PbZnCu2Se4 (I-42m, no. 121) was studied in DFT-r2SCAN, where its formation energy per atom equals -0.41 eV/atom. Within DD-r²SCANH, ordered Sc0.375In0.375Ga0.25N (P2/m, no. 10) is found to have a calculated VBM–CBM gap of 2.52 eV. RbScGeBr5Cl (P1) was studied in DFT-PBEsol (remark: doubtful), where its hole effective mass (harmonic mean over directions) equals 5.679 mₑ. Within DFT-r2SCAN, anatase (titanium dioxide) (+3% [001]/[100] shear strain) (remark: doubtful: the differences between the cells may be largely numerical noise or rounding) is found to have a static dielectric constant ε_0 of 46.6. When unstrained TiO2 (anatase, I41/amd) is measured, the static permittivity is 31 (298 K, at 1 MHz).